Simulation summary

ordered Sr0.5Ca0.5O in R-3m was studied in r²SCAN, where its net magnetic moment μ equals 0.0 μ_B/atom.
Within r²SCAN, FeBeAl in C2 is found to have a net magnetic moment μ of 0.0 μ_B/atom.
Within r²SCAN, Na2IrN in P-3m1 is found to have a net magnetic moment μ of 0.0 μ_B/atom.
AuBe7Si in P-3m1 was studied in r²SCAN, where its net magnetic moment μ equals 0.0 μ_B/atom.
Within r²SCAN, ScHf11N12S6 in P31m is found to have a net magnetic moment μ of 0.0 μ_B/atom.
YScO3 in Ibca was studied in HSE06, where its net magnetic moment μ equals 0.0 μ_B/atom.
Ca6Ge8SbO24 in P1 was studied in HSE06, where its net magnetic moment μ equals 0.0 μ_B/atom.
CoGe2 (cobalt digermanide) in I4/mcm was studied in r²SCAN (remark: the magnetic order is undecided), where its net magnetic moment μ equals 0.0 μ_B/atom.